Simulation summary

- carbon (Fd-3m, cubic), substitutional La (LaC), charge-neutral, 1 unpaired spin: PBEsol (remark: rough, as its electronic state depends on the k-points; the force constants are rough; sensitive to a small gap between the defect's levels) radial force constant of the shortest La–C pair 16.3 eV/Å², k_stretch(La–C) for the 2nd–4th closest C atoms to La 22.0 eV/Å²